First-principles data

* corundum-type V$_{2}$O$_{3}$ (R-3c, no. 167): HSE (remark: doubtful: it includes the strain energy of another functional's geometry) enthalpy of formation -2.8 eV atom⁻¹ [experiment: formation enthalpy -296 kcal/mol, or -2.57 eV/atom (298 K)]
* Sr$_{2}$Sc$_{2}$O$_{5}$ (P4/mmm, no. 123): r²SCAN enthalpy of formation -3.4 eV atom⁻¹